DFT results

CuGa₃P₂Se₂ (P-4m2, No. 115)
functional: a photovoltaic cell's simulation (drift-diffusion, with HSE06's gap and AMSET on r²SCAN's bands)
optical-to-electrical conversion efficiency under 405 nm laser irradiation: 34.1 %
fill factor under 405 nm laser illumination: 86 %
Jsc/Pin (405 nm laser): 316 mA/W
open-circuit voltage (VOC) at a laser wavelength of 405 nm: 1.26 V

Sb4Se3S3 (Pmc21)
functional: a photovoltaic cell's simulation (drift-diffusion, with HSE06's gap and AMSET on r²SCAN's bands)
remark: without piezoelectric scattering
optical-to-electrical conversion efficiency under 405 nm laser irradiation: 32.6 %
fill factor under 405 nm laser illumination: 84 %
Jsc/Pin (405 nm laser): 327 mA/W

GaN
functional: a photovoltaic cell's simulation (drift-diffusion, with HSE06's gap and AMSET on r²SCAN's bands)
optical-to-electrical conversion efficiency under 405 nm laser irradiation: 0.00 %

MgP₄Si₂Zn (I-4, No. 82)
functional: a photovoltaic cell's simulation (drift-diffusion, with HSE06's gap and AMSET on r²SCAN's bands)
optical-to-electrical conversion efficiency under 405 nm laser irradiation: 43.8 %
fill factor under 405 nm laser illumination: 88 %
Jsc/Pin (405 nm laser): 316 mA/W
open-circuit voltage (VOC) at a laser wavelength of 405 nm: 1.58 V

Ba₃MoN₄ (Pbca, No. 61)
functional: a photovoltaic cell's simulation (drift-diffusion, with HSE06's gap and AMSET on r²SCAN's bands)
optical-to-electrical conversion efficiency under 405 nm laser irradiation: 47.0 %
fill factor under 405 nm laser illumination: 70 %
Jsc/Pin (405 nm laser): 305 mA/W
open-circuit voltage (VOC) at a laser wavelength of 405 nm: 2.21 V

stannite-type CdCu₂SiTe₄
functional: a photovoltaic cell's simulation (drift-diffusion, with HSE06's gap and AMSET on r²SCAN's bands)
optical-to-electrical conversion efficiency under 405 nm laser irradiation: 19.8 %
fill factor under 405 nm laser illumination: 80 %
Jsc/Pin (405 nm laser): 326 mA/W
open-circuit voltage (VOC) at a laser wavelength of 405 nm: 0.76 V

Na₂PdSe₂ (Cmc2₁, No. 36)
functional: a photovoltaic cell's simulation (drift-diffusion, with HSE06's gap and AMSET on r²SCAN's bands)
optical-to-electrical conversion efficiency under 405 nm laser irradiation: 30.4 %
fill factor under 405 nm laser illumination: 84 %
Jsc/Pin (405 nm laser): 327 mA/W
open-circuit voltage (VOC) at a laser wavelength of 405 nm: 1.10 V

KSmO2 (R-3m)
functional: a photovoltaic cell's simulation (drift-diffusion, with HSE06's gap and AMSET on r²SCAN's bands)
optical-to-electrical conversion efficiency under 405 nm laser irradiation: 0.00 %

orthorhombic Sb2Se3 (Pnma)
functional: a photovoltaic cell's simulation (drift-diffusion, with HSE06's gap and AMSET on r²SCAN's bands)
optical-to-electrical conversion efficiency under 405 nm laser irradiation: 23.0 %
fill factor under 405 nm laser illumination: 81 %
Jsc/Pin (405 nm laser): 327 mA/W
open-circuit voltage (VOC) at a laser wavelength of 405 nm: 0.87 V

Ga₂SSe (P-3m1, No. 164)
functional: a photovoltaic cell's simulation (drift-diffusion, with HSE06's gap and AMSET on r²SCAN's bands)
optical-to-electrical conversion efficiency under 405 nm laser irradiation: 40.0 %
fill factor under 405 nm laser illumination: 83 %
Jsc/Pin (405 nm laser): 312 mA/W
open-circuit voltage (VOC) at a laser wavelength of 405 nm: 1.55 V